Calculated properties

Calculations on a (11-20) slab of As2Bi2Hf3Zr in P3m1 (7.8 Å thin film) with r2SCAN meta-GGA yield a mean distance to the nearest neighbour of 2.693 Å, a distance between the film's outermost nuclei of 6.648 Å and a shortest distance between two atoms of 2.562 Å.
With DFT (PBEsol), we obtain for a (10-11) slab of BaFe2H6 in P6/mmm (9.2 Å thin film) a density of states within about 0.2 eV of the Fermi level of 0.237 states/eV per atom, a spin polarisation near the Fermi level of -34.06 % and a largest spin moment on one atom of 2.366 μB.
Calculations on N substituting for O in BeO in Pm-3n (1 in 24) with PBE0 (remark: doubtful) yield a calculated widest gap near the Fermi level of 3.658 eV. In the lab, undoped BeO (wurtzite, P63mc) shows a band gap of 10.63 eV (77 K, direct).
Calculations on Bi replacing Ge (Bi_Ge) in CuGe2PtSr in I-4m2 (1 in every 10 substituted) with DFT (PBEsol) yield a substitution energy of 0.21 eV.